First-principles data

α-cristobalite SiO2(101) slab bearing 4.9 single silanols (≡Si-OH) per square nanometer of surface, band of the rock of CH3 bonded to O (6 modes per cell) at the reacting site before the step O-Hf(OMe)3* + H2S → O-Hf(OMe)2(SH)* + MeOH (earlier: Hf(OMe)4 monomer binds at O-H and loses OMe as MeOH), computational cell 1.6 nm² in area
functional: rev-vdW-DF2
remark: not checked against measurements
infrared intensity per cell for polarization perpendicular to the surface: 5.0 km/mol